{"compound": "Ca3 Ni7 Pt2", "space_group": "R-3m", "system": "neutral V_Ca defect (16-fold site), periodic cell with 36 atoms", "method": "r2SCAN", "remark": "doubtful", "total spin moment per cell [μ_B]": 9.914}
{"compound": "CuHg2BS4", "space_group": "I-4", "system": "(100) surface, 8.2 Å film", "method": "r2SCAN", "remark": "doubtful: a missing or small moment may come from starting with too little spin, or none", "vacuum work function [eV]": 5.5}